Computed values

At the r²SCAN+rVV10 level, MoTe2 on GaS shows an Eb of 14.4 meV Å⁻², a van der Waals gap of 3.73 Å and an interfacial dipole step ΔV of 0.0280 eV.